Computed values

CdAlGaTe4 (I-4) was studied in GGA-PBEsol, where its computed min. direct gap equals 1.481 eV.
Within HSE06@PBE, ordered W0.5Mo0.5O3 (Cmcm, orthorhombic) (ε_biax = -4.5% in the (001) plane) is found to have a computed min. direct gap of 1.663 eV.
Al3ScC3 (P63/mmc, hexagonal) (under uniaxial strain of +0.5% in the [0001] direction) was studied in HSE03 (remark: doubtful: the step to a band edge, which was taken from another method's bands, may not hold here), where its computed min. direct gap equals 2.172 eV.
MoSeTe (R3m, rhombohedral) (ε_biax = -1% in the (0001) plane) was studied in HSE06@PBE, where its computed min. direct gap equals 1.778 eV.
Within GW (G0W0 from PBEsol), CdBeNCl (P3m1, trigonal) (at a pressure of 5 GPa) is found to have a computed min. direct gap of 1.284 eV.
beta-quartz GeO2 (P6222) was studied in HSE, where its computed min. direct gap equals 4.985 eV. Experiment gives GeO2 (rutile, P42/mnm) a band gap of 4.68 eV.
Li7SbO6 (R3, rhombohedral) ([1-100]–[11-20] shear strain: +2.4%) was studied in GGA-PBEsol, where its computed min. direct gap equals 3.823 eV.
A 2D sheet of SnSSe was studied in r²SCAN, where its computed min. direct gap equals 1.737 eV.